| Compound | Space group | Functional | Density ρ [g/cc] | E_hull (compound itself excluded from the hull) [meV/atom] | Cohesive energy Ec [eV/atom] | Fermi-level density of states [per eV per atom] |
|---|---|---|---|---|---|---|
| YCuSi | P63/mmc | r²SCAN | 5.37 | -82 | 4.96 | 0.41 |